Q: What does r2SCAN shifted to the HSE06 gap give for cubic Ra2PuSnO6 (space group Fm-3m, no. 225)?
A: The direct absorption edge (α = 10 μm⁻¹) is 6.23 eV, the direct-transition absorption coefficient α(589 nm) is 0.00 per μm and the ideal solar conversion efficiency of a 0.5 micron thick PV cell without phonon-assisted absorption is 0.7 %.

Q: What does r2SCAN + spin-orbit coupling give for rhombohedral KRaCl3 (space group R-3, no. 148)?
A: The magnitude of the valence-band spin splitting is 0.00 meV, the α (VB spin splitting) is 0.00 eV Å, the spin splitting ΔCB is 0.00 meV and the linear spin-splitting coefficient of the conduction band is 0.00 eV Å.

Task: estimate the DFT (r2SCAN) result for monoclinic Sc4Sb2PS (space group P2/m, no. 10).
Answer: compression modulus 84 GPa

Q: What does DFT (r2SCAN) give for orthorhombic Ta2Ge (space group Pnma, no. 62)?
A: The plasma frequency ωp is 3.29 eV, the r.m.s. Fermi speed is 4.65 ×10⁵ m/s, the bulk resistivity × electron mean free path is 22.5 ×10⁻¹⁶ Ω m², the minimum plasma frequency is 2.64 eV, the ωp,max is 3.62 eV and the figure of merit ρλ along the optimal transport axis is 19.2 ×10⁻¹⁶ Ω m².

Task: estimate the DFT (r2SCAN) result for Y4Ni2In5 (space group P2/m).
Answer: In 5p PDOS per atom integrated over occupied states 2.1 and band center ε_5p − EF of occupied In states -2.35 eV

Q: What does r2SCAN+rVV10 give for monoclinic Ni2TiTe3 (space group P2_1/m, no. 11)?
A: The enthalpy of formation is -0.51 eV/atom.

Task: estimate the DFT (r2SCAN) result for Ba2Cu3Al5 (space group Ibam).
Answer: enthalpy of formation -0.19 eV/atom

Q: What does r2SCAN+rVV10 give for ThNBr (space group P4/nmm)?
A: The effective mass of conduction electrons within the a–b plane is 0.57 m0 and the effective mass of electrons along the crystallographic c axis is 1.2 m0.

Task: estimate the DFT (r2SCAN) result for tetragonal CsLiMnS2 (space group I-4m2, no. 119).
Answer: net spin moment 0.00 μ_B/atom

Task: estimate the DFT (r2SCAN) result for tetragonal Pd2CuGa (space group I4/mmm, no. 139).
Answer: main component Vzz of the EFG tensor at Pd 4.77 ×10²¹ V/m², Pd quadrupolar asymmetry parameter ηQ 0.00, Pd quadrupolar coupling magnitude 76.1 MHz, highest Pd NQR frequency 22.8 MHz, main component Vzz of the EFG tensor at Cu -1.95 ×10²¹ V/m² and Cu quadrupolar asymmetry parameter ηQ 0.00

Task: estimate the DFT (r2SCAN) result for RuRh6Pd (space group P4/mmm).
Answer: worst-axis resistivity scaling figure of merit ρ0 × λ 6.93 ×10⁻¹⁶ Ω m²

Task: estimate the r2SCAN+rVV10 result for Er5Sb3 (space group P63/mcm).
Answer: net magnetic moment excluding 4f moments 0.76 μB per formula unit, magnetization μ₀M without 4f moments 0.043 T and percent spin polarization at the Fermi level excluding 4f moments -9

Q: What does DFT (r2SCAN) give for trigonal Ac3CuGa2O9 (space group P-3m1, no. 164)?
A: The modulus of the Cu atomic spin moment with SO coupling is 0.97 Bohr magnetons.

Task: estimate the DFT (r2SCAN) result for orthorhombic ThTc4Ge2 (space group Cmmm, no. 65).
Answer: enthalpy of formation -0.48 eV/atom

Task: estimate the DFT (r2SCAN) result for hexagonal Zr6NiPb2 (space group P-62m, no. 189).
Answer: Fermi-level density of states 0.86 per eV per atom

Task: estimate the DFT (r2SCAN) result for tetragonal IrPd4Al5 (space group P4/mmm, no. 123).
Answer: avg. Bader charge (Ir) -2.52 e, avg. Bader charge (Pd) -1.78 e and avg. Bader charge (Al) 1.93 e